Simulation summary

HSE06 predicts that monoclinic Ag2P2O7 (C2/m, #12) has a calculated smallest direct gap of 0.767 eV.

GFN1-xTB (tight binding) predicts that alpha-titanium (+5.4% [0001]/[11-20] shear strain) has an energy relative to the unstrained cell of 7.645 meV/atom and a shear stress of 2.459 GPa.